Computed values

Task: estimate the r2SCAN result for a Ga dangling bond (backed by three N) with added Cl near the interface of SiO2 on GaN(1-100) (0.6 Å into the GaN from interface 1) (remark: one site in one model; one charge is only metastable; a lower structure may be missing; the passivant also bonds to other atoms; its depth differs with its charge; the same calculation in HSE06 missed its lab check).
Answer: transition level above valence band of GaN (+2/+1) -0.53 eV and transition level above valence band of GaN (+2/0) -0.37 eV

Q: What does TASK give for an N vacancy near the Si3N4/GaN interface, polar faces of GaN (3.7 Å into amorphous Si3N4 from interface 2 (N face, (000-1), of GaN), site bonded to 3 Si) (remark: one site in one model; includes a wider rearrangement of the stack; the carrier is trapped on other atoms nearby; not converged with the cell's size; the same calculation in HSE06 missed its lab check)?
A: The transition level above valence band of GaN (+1/0) is 1.30 eV and the transition level above valence band of GaN (0/-1) is 1.24 eV.

Task: estimate the HISS result for V_N near the Al2O3/GaN(0001) interface (distance from interface 1 1.5 Å, within GaN, (0001) Ga-face in contact with Al2O3) (remark: one site in one model; the defect moves or rebonds away from this site; includes a wider rearrangement of the stack; a lower state of another sort isn't counted; the same calculation in HSE06 missed its lab check).
Answer: transition level above valence band of GaN (+3/+1) 1.91 eV